DFT results

When HfGeO$_4$ (hafnium germanate) (I4$_1$/amd) is calculated with the Bethe-Salpeter equation (on r2SCAN's bands), the binding energy of the lowest singlet exciton by the Bethe-Salpeter equation is 0.457 eV, the best-polarised oscillator strength of the first bright exciton is 3.0 per nm³, the total oscillator strength of the first bright exciton is 2.01 per nm³, the separation of the lowest singlet from the first that isn't dark is 232 meV and the height of the first bright exciton above the lowest singlet is 232 meV.

We ran r2SCAN on RbGeB$_3$O$_7$ (Pna2$_1$) and found that its net magnetic moment is 0.0 μB per atom.

When Zr$_3$CuO (Cmcm) is calculated with phonons alone in r2SCAN, at 300 K, the mean free path of electrons at 300 K in r2SCAN, with any correction for spin-orbit coupling is 2.3 nm and the phonon-limited resistivity at 300 K in r2SCAN, with any correction for spin-orbit coupling is 91.73 μΩ cm.

We ran r2SCAN+rVV10 on the (110) surface of NiIr3 (I4/mmm) and found that its work function is 5.0 eV.